Computed values

At the ωB97M-V//ωB97X-D3(BJ) level, the gas-phase dissociation ZrCl2(OH)⁻ → ZrCl(OH)⁻ + Cl (remark: not checked against measurements) shows a dissociation energy D_0 of 5.30 eV.

At the ωB97M-V//ωB97X-D3(BJ) level, the gas-phase dissociation ZrCl3(Me-amd)⁻ → ZrCl3 + Me-amd⁻ (Me-amd: N,N'-dimethylacetamidinato) (remark: not checked against measurements) shows a dissociation energy D_0 of 3.92 eV.